First-principles data

With PBEsol, we obtain for C7 Si4 W3 (R3m, No. 160) (at 7.5 GPa) a density of states within about 0.4 eV of the Fermi level of 0.331 states/eV per atom.

Calculations on C2 Hf3 Pb1 (P6$_{3}$/mmc, No. 194) with TPSS yield a density of states within about 0.4 eV of the Fermi level of 0.258 states/eV per atom.

With r2SCAN, we obtain for B5 C1 Si4 Ti10 (Pm, No. 6) (+0.5% uniaxial strain along [100]) a density of states within about 0.4 eV of the Fermi level of 0.436 states/eV per atom, an energy relative to the unstrained cell of 0.121 meV/atom and a uniaxial stress, positive in tension of 0.863 GPa.

With LDA, we obtain for Ir1 Mo1 O6 Ru1 (P$\bar{3}$m1, No. 164) (P-3m1 order with 0% unlike pairs) a density of states within about 0.4 eV of the Fermi level of 0.398 states/eV per atom, a spin polarisation near the Fermi level of -19.04 % and a largest spin moment on one atom of 1.505 μB.

With r²SCAN+rVV10, we obtain for Cu3 Ni5 Sn4 Zr4 (P$\bar{4}$3m, No. 215) (on the lattice of Zr4Ni5Ag3Sn4) a density of states within about 0.4 eV of the Fermi level of 0.352 states/eV per atom.

Calculations on Nb7 O30 W6 (P3, No. 143) with BLYP yield a density of states within about 0.4 eV of the Fermi level of 0.503 states/eV per atom.

Calculations on Fe2 Mn2 Ni3 Pt1 (C2/m, No. 12) with PBEsol yield a density of states within about 0.4 eV of the Fermi level of 0.996 states/eV per atom and a largest spin moment on one atom of 3.008 μB.

Calculations on S1 Se5 Sn6 (P$\bar{6}$2m, No. 189) with MGGAC yield a density of states within about 0.4 eV of the Fermi level of 0.148 states/eV per atom.